trigonal intermetallic Y2Au7Al12 (P-3) by r²SCAN => Fermi-level density of states 0.30 per eV per atom
monoclinic Ni8Si2As (C2/m) by r²SCAN => Fermi-level density of states 0.58 per eV per atom